With r2SCAN+SOC, we obtain for a Cl substitutional on Se (next to 3 Cd and 1 Hg) in monoclinic Cd₄Hg₃S₅Se₂ [Cm, No. 8] (1 in 6) (remark: doubtful: it includes the strain energy of another functional's geometry) a substitutional energy of -0.2 eV. With vdW-DF2, we obtain for an Al substitutional on Sn (next to 4 Ag and 8 Cu) in tetragonal Ag₃Cu₃Sn₂ [P4mm, No. 99] (1 in 8) (remark: doubtful: it includes the strain energy of another functional's geometry) a substitutional energy of -0.9 eV.